Simulation summary

crystal; symmetry; system; functional; remark; result
Nb3S4; P63/m; Sn substituting for Nb, 1 in 12; GFN1-xTB (tight binding); -; density of states within about 0.4 eV of the Fermi level 0.948 states/eV per atom
LiFeTi2O6; R3; -; HSE06; not the ground state; "lattice constant a 5.020 Å; lattice constant c 13.76 Å; density 4.223 g/cm³; mean distance to the nearest neighbour 1.887 Å; mean distance from Ti to its 3 nearest neighbours 1.858 Å"
BaSrCa2Sb2O; Imm2; -; HSE06; -; volume 29.9 Å³ per atom
In6TaVO8; Pmm2; -; MS1; doubtful: it includes the strain energy of another functional's geometry; energy of formation -1.54 eV per atom
Nb3VN4(11-20) slab; P3m1; 7.8 Å film; PBEsol; -; work function 3.85 eV
Mn2NiO8; P-3; 2D sheet, 1 layer; rVV10; -; net moment 0.18 μB per atom
Mn2SSe2; R-3m; 2D sheet, 1 layer; LDA; -; net moment 1.27 μB per atom
PuCoC2(010) slab; Amm2; 4.5 Å film; r2SCAN+SOC; doubtful: it includes the strain energy of another functional's geometry; surface energy 2.31 J/m²
D022 VAl3; I4/mmm; Ta substituting for Al (site 2 of 2), 1 in 27; r²SCAN; -; substitution energy 1.64 eV
La3Pd2CuAl3; P-62m; -; PBEsol; -; calculated band gap 0.00 eV
TaMoO4; Cmmm; -; BEEF-vdW; doubtful: it includes the strain energy of another functional's geometry; energy of formation -2.20 eV per atom
SrGeOSe2; P212121; La at the Sr position (La_Sr), 1 in 8; PBEsol; -; "net spin moment of the cell 1 μB; largest spin moment on one atom 0.189 μB"
BaCu2Al3; Cmcm; Zn at the Cu position (Zn_Cu), 1 in 8; AM05; -; density of states within about 0.4 eV of the Fermi level 0.280 states/eV per atom
ZnAlSiN3; P1; Pb at the Al position (Pb_Al), 1 in 6; PBEsol; doubtful: it relaxed to a cell whose proportions differ from the given one's by over 8%; "net spin moment of the cell 0.924 μB; largest spin moment on one atom 0.151 μB"
NbVB2; I41md; -; GAM; -; density of states within about 0.4 eV of the Fermi level 0.327 states/eV per atom
MgAu3Cu; C2/c; neutral Mg monovacancy (V_Mg), 30-atom cell, from the pure elements; MACE-MPA-0 (machine-learned potential); -; defect formation energy 1.77 eV
NaLi2LaP2; P-3m1; -; HISS; -; volume 19.0 Å³ per atom
orthorhombic LaInO3; Pnma; Ge substituting for In, 1 in 8; TM; -; "calculated widest gap near the Fermi level 2.771 eV; calculated gap between filled and empty levels 0.000 eV"
NbRhAu; I4mm; (110) surface, 9.5 Å film; WC; doubtful: it includes the strain energy of another functional's geometry; surface energy 1.73 J/m²
Pt3Cu4; C2/m; (100) surface, 5.2 Å film; r²SCAN; -; work function 4.77 eV
Ca2Zn7Al; P-4m2; neutral Zn monovacancy (V_Zn) (site 3 of 5), 30-atom cell; PBEsol; -; density of states within about 0.4 eV of the Fermi level 0.481 states/eV per atom
LaIrSbO6; P312; -; PBEsol; -; "elastic constant C13 106.0 GPa; elastic constant C33 159.4 GPa; elastic constant C44 58.22 GPa; largest spin moment on one atom 0.509 μB; Poisson's ratio (Hill average) 0.344; longitudinal speed of sound in a polycrystal 5.372 km/s"
VTiTaC3; P3m1; neutral C monovacancy (v_C) (next to 3 Ta and 3 Ti), 24-atom cell; r²SCAN; -; density of states within about 0.4 eV of the Fermi level 0.386 states/eV per atom
Zr2RuRh; Amm2; -; r2SCAN+rVV10; -; volume 17.7 Å³ per atom